- CsCl-type YbIn(100) deposited on zinc-blende BeTe(100): r²SCAN+rVV10 with HSE06 band edges (remark: this method failed a lab check: a barrier's change between two metals on one substrate) n-type Schottky barrier 0.755 eV, p-type Schottky barrier 1.63 eV
- ordered Hf0.5Ti0.5C (space group R-3m): r2SCAN ρ 9.17 g/cm3, energy relative to the most stable decomposition products 47 meV atom⁻¹, cohesive energy 7.55 eV atom⁻¹, DOS at the Fermi level 0.12 per eV per atom
- Sr2LuBiO6 (space group P21/c): r2SCAN atomic volume 14.5 Å³/atom
- InGaAs (In content 81.25%)/In0.25Al0.1875Ga0.5625As0.5Sb0.5, pseudomorphic on InP(001): HSE06 + spin-orbit coupling conduction band offset Ec(In0.25Al0.1875Ga0.5625As0.5Sb0.5) − Ec(In0.8125Ga0.1875As) 0.690 eV, valence band offset Ev(In0.8125Ga0.1875As) − Ev(In0.25Al0.1875Ga0.5625As0.5Sb0.5) -0.302 eV, calculated energy gap of In0.8125Ga0.1875As 0.421 eV, calculated energy gap of In0.25Al0.1875Ga0.5625As0.5Sb0.5 0.810 eV
- TaN(10-10) (P-6m2) deposited on monoclinic As2Te3(100): r²SCAN+rVV10 with HSE06 band edges (remark: this method failed a lab check: a barrier's change between two metals on one substrate) n-type Schottky barrier 0.576 eV, p-type Schottky barrier 0.0887 eV
- GaSe(0001) (P63/mmc) with a fcc Au(111) overlayer: r²SCAN+rVV10 closest atomic contact across the interface 3.17 Å, interfacial dipole shift 0.938 eV
- P63/mmc Ti3Al(0001) on P63/mmc Ru(0001): r²SCAN+rVV10 ideal work of separation 5.54 J/m², closest atomic contact across the interface 2.38 Å, contact potential across the interface -0.747 eV
- α-CdP2(100) with a cubic BeSe(110) overlayer: r²SCAN+rVV10 ideal work of separation 0.763 J/m², closest atomic contact across the interface 2.26 Å, interfacial dipole shift 0.759 eV